| crystal | case | method | remark | lower limit of the ALD temperature window (scanned from 50 to 400 °C) [°C] |
|---|---|---|---|---|
| thermal ALD of ruthenium on Ru(0001) with [RuCl2(CO)3]2 as the precursor and SiH4 as the co-reactant | doses: 10 Pa for 2 s then 100 Pa for 10 s, with 5 s purges | a mean-field microkinetic model on RPBE//rev-vdW-DF2 (worse than guessing on published processes) | this model missed its lab check; the model has no sink for the precursor's carbon, so any that stays limits growth; some by-products' volatility is assumed | 100 |